vacancy-ordered double perovskite cesium hexaiodotellurate(IV) / r2SCAN+rVV10, averaged at 300 K / ⟨m$_h$*⟩ 1.32 m0
rhombohedral Dy2 Ga3 Pt4 (R$\bar{3}$m) / DFT (r2SCAN) / average volume per atom 19 Å³/atom
rhombohedral gallium oxide hydroxide (R3m) / PBEsol, at 0 K, by one route / spontaneous electric polarisation (P$_s$) 30.6 μC/cm2
rhombohedral As2 Nb1 S2 (R3m) / isotropic Eliashberg theory in PBEsol / superconducting transition temperature from isotropic Eliashberg theory 5.2 K